DFT results

When RaSr₂TeO₆ [R3] is calculated with PBEsol, the theoretical density is 6.66 g/cm3.